DFT results

## SiSb<sub>2</sub>S<sub>4</sub> in No. 166
rev-vdW-DF2 results
formation energy: -0.27 eV/atom

## Al<sub>2</sub>PSb in No. 26
HSE06 results
formation energy: -0.46 eV/atom

## hexagonal divanadium nitride
r2SCAN+rVV10 results
remark: doubtful: it includes the strain energy of another functional's geometry
formation energy: -1.16 eV/atom
experiment: formation enthalpy = -264.5 kJ/mol (298 K)

## BeCd<sub>2</sub>Te<sub>3</sub> in No. 36
PBEsol results
formation energy: -0.36 eV/atom

## AlBi2Ga2InP2 in Amm2
r2SCAN results
formation energy: -0.16 eV/atom

## ScMgAu<sub>2</sub> in No. 123
HSE06 results
formation energy: -0.74 eV/atom

## TiAg<sub>3</sub> in No. 194
AM05 results
formation energy: 0.11 eV/atom

## SrHfV<sub>2</sub>O<sub>8</sub> in No. 12
PBEsol results
formation energy: -2.89 eV/atom

## Sr<sub>2</sub>AuP in No. 225
r2SCAN results
formation energy: -1.04 eV/atom

## MnAu<sub>2</sub>Ga in No. 225
SCAN+rVV10 results
remark: doubtful: it includes the strain energy of another functional's geometry
formation energy: -0.29 eV/atom

## ZrZnCu in No. 187
AM05+SOC results
formation energy: -0.23 eV/atom

## LaHfAs2 in R-3m
r2SCAN+rVV10 results
formation energy: -1.49 eV/atom

## Mg<sub>2</sub>PH in No. 166
PBEsol results
formation energy: -0.42 eV/atom

## In<sub>4</sub>Ni<sub>4</sub>BiSb<sub>3</sub> in No. 215
AM05 results
formation energy: -0.15 eV/atom

## Pb<sub>3</sub>Nb<sub>2</sub>O<sub>8</sub> in No. 166
LDA results
remark: doubtful: it includes the strain energy of another functional's geometry
formation energy: -2.18 eV/atom

## Ir<sub>2</sub>Co<sub>4</sub>AlGa<sub>5</sub> in No. 139
optB86b-vdW results
remark: doubtful: it includes the strain energy of another functional's geometry
formation energy: -0.38 eV/atom